Computed values

wurtzite Al$_{0.75}$Sc$_{0.25}$N with 4.17% B on the cation sublattice, fully relaxed, single Al$_{34}$Sc$_{12}$B$_{2}$N$_{48}$ SQS, single domain
functional: DFT (PBEsol)
remark: the same calculation in r2SCAN+rVV10 missed its lab check
piezoelectric coefficient d$_{33}$: 18.4 pm/V
piezoelectric coefficient d$_{31}$: -6.7 pm/V
piezoelectric coefficient d$_{15}$: -2.4 pm/V
thin-film piezoelectric coefficient d33,f along c, substrate-clamped: 10.58 pm/V